DFT results

formula, case, theory, remark, isotropic ²⁷Al hyperfine coupling a [MHz], axial ²⁷Al hyperfine coupling b (A∥ = a + 2b) [MHz]
AlN, "point defect Li(Al), charge 0, spin 1, about Cs symmetry, nucleus: Al with 4 N at 1.87 to 1.89 Å, 1.89 Å from the atom with the most spin, mean of 2 alike", PBEsol on HSE06 geometries, the isotropic part lacks core polarization, -10.7, 0.43